We ran HSE06 on r2SCAN geometries on an In atom (bonded to 6 O at 2.08 to 2.35 Å) in amorphous In-Zn oxide (In:Zn = 2:1) (defect-free, quenched sample 8) (remark: such values missed their lab check, which had only other elements; a learned potential made the glass) and found that its ¹¹⁵In C_Q is -91 MHz.
When the third transition state in the aqueous cleavage of the Si-N bond of Si(NH2)F2-NHSiH3 (a cluster model of silicon nitride) by HO2⁻ (keeping its O-O bond) (3 further explicit waters, etchant at 1 mol/L, associative path; at this point: Si-O forms and 2 H transfers) is calculated with B3LYP-D4/C-PCM, the Si-N bond distance (bond to the leaving group) is 1.777 Å, the imaginary frequency (absolute value) is 839 1/cm, the bond-forming Si–O distance is 1.978 Å and the angle θ between the incipient bond and the bond to the leaving group (LG) is 92 degrees.
When a surface Ta atom (bonded to 5 N, and to C of the adsorbate; 0.6 Å below the adsorbate-free surface's top heavy atom; one of 3 alike) beside intact adsorbed hexafluorobutadiene on bare cubic TaN(100), distorted (coverage 0.65 per nm²) is calculated with PBEsol ΔSCF on r2SCAN+rVV10 geometries (remark: its lab check passed, but had no case like this; the thin slab distorts; the surface is metastable, as it has a lower form; the slab is probably too thin, so it may be 0.4 eV off; its calibration, in a metal, may not carry over; at best metastable, as a reacted form is lower), the Ta 4f7/2 binding energy (referenced to the Fermi level, calibrated to one measured line) is 23.55 eV.
When Rh on Mg's site in MgO (Fm-3m) (charge -1, spin 1, about Oh symmetry) is calculated with PBEsol on HSE06 geometries, the net unpaired spin on all magnesium atoms combined is 0.01 electrons, the net unpaired spin on all oxygen atoms combined is 0.44 electrons and the net unpaired spin on all rhodium atoms combined is 1.54 electrons.